First-principles data

PBE0-D3(BJ) predicts that the gas-phase reaction SnCl3(NHiPr) → SnCl3(NH2) + propene has a magnitude of the imaginary vibrational frequency at the first-order saddle point of 1212 cm^-1, a breaking C-H bond length in the transition state of 1.676 angstrom, a breaking N-C bond length in the transition state of 1.557 angstrom and a d_TS(N-H), forming bond of 1.155 angstrom.